Computed values

According to PBEsol, Cu4Zr3Si2 [#189] has a resistivity ρ at 300 K of 80 uOhm cm.
According to HSE06 with spin-orbit coupling where it matters, averaged at 300 K, over all directions, Ga2BiTe4 [#126] has a HSE06 mean hole effective mass mh* of 0.64 m0.
According to r²SCAN, InLiGe2O6 [#15] has a heat of formation of -1.9 eV/atom.
At the rev-vdW-DF2 level, Zr3LiTe6 [#164] shows a magnetic moment of 0.0 Bohr magnetons per atom.